First-principles data

At the DFT-r2SCAN level, Ag3Ga2Al6 (space group R-3m) shows a mean Bader basin volume V_Bader of Ag of 19.8 Å3, a mean Bader basin volume V_Bader of Ga of 19.2 Å3 and a mean Bader basin volume V_Bader of Al of 13.8 Å3. At the DFT-HSE06 level, K₃MnIn₃Br₈ (space group R3̄m) shows a max abs(m) in Mn atomic spheres of 4.60 μB. At the DFT-r2SCAN level, PdAuGa (space group P6̄2m) shows a Pd–Ga nearest-neighbor distance of 2.54 Å and an Au–Ga nearest-neighbor distance of 2.68 Å. According to DFT-r2SCAN, Ca₂Mg₃H₁₀ (space group C2/m) has a Mg–H nearest-neighbor distance of 1.83 Å and a Ca–H nearest-neighbor distance of 2.31 Å. At the DFT-r2SCAN level, BaSrIn₂Sn₂ (space group P6₃/mmc) shows a 5p orbital population per Ba atom (occupied states) of 5.9, a barycentre of the filled part of the Ba 5p band referenced to the Fermi energy of -13.96 eV, a 5s orbital population per In atom (occupied states) of 1.3, a barycentre of the filled part of the In 5s band referenced to the Fermi energy of -5.78 eV, a 5p orbital population per In atom (occupied states) of 2.3 and a barycentre of the filled part of the In 5p band referenced to the Fermi energy of -2.77 eV. At the r2SCAN+U level, K2ZnPu3O12 (space group P-1) shows a μ_0M_s of 0.076 T. At the DFT-r2SCAN level, Li₃TlPa₄S₁₂ (space group Im3̄) shows an average QTAIM charge of Li of 0.92 e, an average QTAIM charge of Tl of 0.67 e, an average QTAIM charge of Pa of 2.37 e and an average QTAIM charge of S of -1.08 e. According to DFT-r2SCAN, WCrB (space group Pnma) has a mean Bader basin volume V_Bader of W of 13.6 Å3, a mean Bader basin volume V_Bader of Cr of 9.1 Å3 and a mean Bader basin volume V_Bader of B of 9.3 Å3. At the r2SCAN+U level, ZnIn2CrO6 (space group P1) shows a mean Bader basin volume V_Bader of Zn of 9.3 Å3, a mean Bader basin volume V_Bader of In of 11.8 Å3, a mean Bader basin volume V_Bader of Cr of 7.0 Å3 and a mean Bader basin volume V_Bader of O of 12.1 Å3. According to DFT-r2SCAN, Co₂NiGa₃ (space group P3̄m1) has a mean Bader basin volume V_Bader of Co of 12.0 Å3, a mean Bader basin volume V_Bader of Ni of 12.2 Å3 and a mean Bader basin volume V_Bader of Ga of 11.7 Å3. At the DFT-r2SCAN level, AgGa₇ (space group Fm3̄m) shows an interband imaginary permittivity ε″ at 0.5 eV of 176, an interband imaginary permittivity ε″ at 0.75 eV of 125, an interband imaginary permittivity ε″ at 1 eV of 75, an interband imaginary permittivity ε″ at 1.25 eV of 65, an interband imaginary permittivity ε″ at 1.5 eV of 50 and an interband imaginary permittivity ε″ at 2 eV of 20. According to DFT-r2SCAN, CuAl₂ (space group I4₁/amd) has a mean Bader basin volume V_Bader of Cu of 18.0 Å3 and a mean Bader basin volume V_Bader of Al of 13.2 Å3. According to r2SCAN+U, LiGaV₄O₈ (space group I4̄) has an ab-plane hole mass of 4.2 m₀ and a m*_h,∥c of 9.9 m₀. According to r2SCAN+rVV10, C₁₂H₁₃NO₄ (space group P1̄) has a modulus of rigidity of 4.6 GPa, a tensile modulus of 12.2 GPa, a Poisson's ratio ν of 0.33, a crystallographic density D_x of 1.45 g/cm³, a bulk modulus (K) of 10.3 GPa and a universal anisotropy index (5G_V/G_R + K_V/K_R − 6) of 5.9. According to DFT-r2SCAN, CoAu₂Sn₄ (space group C2/m) has a local magnetic moment on Co of 0.83 μB. At the r2SCAN+rVV10 level, NaCmBr₄ (space group P1̄) shows a m_h* (9° from c) of 2.4 m₀, a hole effective mass at 15° from the normal to the bc plane of 3.5 m₀ and a m_h* (16° from b) of 11 m₀. At the DFT-HSE06 level, MgSnP2O7 (space group P-1) shows a calculated electronic band gap of 4.81 eV. According to DFT-r2SCAN, HfCu₂Ga₂ (space group I4/mmm) has an avg. Im ε_inter for λ from 800 to 2500 nm of 27. At the DFT-r2SCAN level, Sc₄CoNi₂Pt (space group R3̄m) (remark: metallic, and in good metals electrons carry most of the heat) shows a ratio of bulk to shear moduli (K/G) of 2.01, a v_l of 5.25 km s⁻¹, a transverse sound velocity of 2.87 km s⁻¹, an average sound velocity of 3.20 km s⁻¹, a θ_Debye of 376 K and a minimum phonon thermal conductivity of 0.95 W m-1 K-1. According to DFT-r2SCAN, BaMg₂Sn₂ (space group P4/nmm) has an interband imaginary permittivity ε″ at 3 eV of 18 and an interband imaginary permittivity ε″ at 5 eV of 5.0. At the DFT-r2SCAN level, SrAu₃Zn₂ (space group P6/mmm) shows an E_f of -0.50 eV/atom. At the r2SCAN shifted to the HSE06 gap level, K₂Ge₄O₇ (space group P3̄m1) shows a long-wavelength refractive index of 1.79, an optical dielectric constant of 3.20, a refractive index at a wavelength of 589 nm of 1.83, a Δn(λ → ∞) of 0.046, a 589 nm birefringence of 0.057 and a constringence of 26. According to r2SCAN+U, perovskite DyNiO₃ (space group Pnma) has a 5d orbital population per Dy atom (occupied states) of 1.2, a barycentre of the filled part of the Dy 5d band referenced to the Fermi energy of -3.61 eV, a 3d orbital population per Ni atom (occupied states) of 8.1, a barycentre of the filled part of the Ni 3d band referenced to the Fermi energy of -3.78 eV, a 2p orbital population per O atom (occupied states) of 5.0 and a barycentre of the filled part of the O 2p band referenced to the Fermi energy of -3.06 eV. According to DFT-r2SCAN, CaScAu₂Ga₂ (space group P3̄m1) has an unscreened Drude plasma frequency ħω_p of 4.72 eV, a lowest bare plasma energy over all polarisations of 4.37 eV, a lowest plasmon energy of 12.62 eV, a solar absorptance α_s (opaque) of 48 %, a fraction of daylight transmitted by a 10-nm-thick film of 27 % and a hyperbolic bandwidth of 0.00 eV. According to DFT-r2SCAN, Sn-119 Moessbauer spectrometry of Nb₄SnC₂P (space group P6̄m2) has a δ_IS (Sn, rel. to CaSnO₃ or SnO₂) of 2.00 mm/s, an electric quadrupole splitting at the tin nucleus of 2.20 mm/s, a main component V_zz of the EFG tensor at Sn of -26.6 ×10²¹ V/m² and an EFG asymmetry parameter η at the Sn site of 0.00. At the r2SCAN+rVV10 level, Cs6HCl2F3 (space group C2/m) shows a main component V_zz of the EFG tensor at H of 0.023 ×10²¹ V/m², an EFG asymmetry parameter η at the H site of 0.64, an absolute value of the nuclear quadrupole coupling constant of hydrogen of 0.0016 MHz, a highest zero-field quadrupole resonance frequency of the H nuclei of 0.0014 MHz, a main component V_zz of the EFG tensor at Cl of 0.58 ×10²¹ V/m² and an EFG asymmetry parameter η at the Cl site of 0.21. According to DFT-r2SCAN, LaBi₂F₁₁ (space group Ibam) has an average QTAIM charge of La of 2.45 e, an average QTAIM charge of Bi of 2.65 e and an average QTAIM charge of F of -0.70 e. According to DFT-r2SCAN, BaCa₅Zn₆ (space group Cmmm) has an average QTAIM charge of Ba of 0.96 e, an average QTAIM charge of Ca of 1.29 e and an average QTAIM charge of Zn of -1.24 e. At the DFT-r2SCAN level, LaNi₄Zn (space group Cmmm) shows a CIELAB lightness L* of 82, an a* value of 0.00, a b* of 5 and a colour coordinate C* (CIELAB) of 5. At the DFT-r2SCAN level, Tm(SeO₃)F (space group P2₁/c) shows a second-order elastic constant C44 of 47.5 GPa, a second-order elastic constant C55 of 37.6 GPa, a second-order elastic constant C66 of 47.9 GPa, a second-order elastic constant C15 of -9.8 GPa, a second-order elastic constant C25 of -14.3 GPa and a second-order elastic constant C35 of -11.5 GPa. At the r2SCAN+rVV10 shifted to the HSE06 gap level, C₆H₁₀N₈S₂ (space group C2/c) shows a long-wavelength refractive index of 1.76, an optical dielectric constant of 3.11, a refractive index at a wavelength of 589 nm of 1.79, a Δn(λ → ∞) of 0.300, a 589 nm birefringence of 0.323 and a constringence of 35. According to DFT-r2SCAN, RhAg₂Zn₅ (space group I4/mmm) has an unscreened Drude plasma frequency ħω_p of 6.50 eV, a lowest bare plasma energy over all polarisations of 4.99 eV, a lowest plasmon energy of 12.19 eV, a −Re(ε)/Im(ε) at a wavelength of 633 nm of 0.65, a solar absorptance α_s (opaque) of 32 % and a fraction of daylight transmitted by a 10-nm-thick film of 32 %.